DFT results

non-crystalline InGaZnO4, O atom (bonded to 2 In, 1 Ga and 1 Zn; 3.33 Å from the defect) at interstitial H (charge -1; as H on metal; nearest metals Ga at 1.7 Å, Zn at 1.7 Å, Zn at 2.8 Å, Ga at 3.1 Å and Zn at 3.2 Å) by r²SCAN (remark: such values missed their lab check; a learned potential made the glass; usually not the lowest form at this charge) => C_Q (e²qQ/h) of ¹⁷O 2.32 MHz, asymmetry ηQ of the quadrupole coupling tensor 0.23